Simulation summary

transition state of the gas-phase ligand exchange SiH(CH3)3 + Si(CH3)3(N(CH3)2) → SiH(CH3)2(N(CH3)2) + Si(CH3)4, singlet PES
functional: ωB97X-D3(BJ)
abs(ν_imag): 258 cm-1
Hirshfeld fragment charge (first reactant): -0.13 e

the transition state of the gas-phase protolysis Rh(CH2CHCH2)3 + CH3CH2OH → Rh(CH2CHCH2)2(CH3CH2O) + CH3CHCH2, singlet path
functional: ωB97X-D3(BJ)
abs(ν_imag): 1305 cm-1
Hirshfeld fragment charge (first reactant): 0.10 e

the transition state of the gas-phase protolysis Si(CH3)2(OH)2 + H2O → Si(CH3)(OH)3 + CH4, singlet path
functional: ωB97X-D3(BJ)
abs(ν_imag): 1280 cm-1
r_Si–H (extra reactant–reactant bond): 1.82 Å
bond order (Mayer) of the additional Si···H bonding interaction between the reactants: 0.14
Hirshfeld fragment charge (first reactant): 0.00 e

gas-phase TS for protolytic formation of SiCl(OH)3 from SiCl2(OH)2 and H2O with release of HCl, singlet PES
functional: ωB97X-D3(BJ)
abs(ν_imag): 153 cm-1
Hirshfeld fragment charge (first reactant): -0.29 e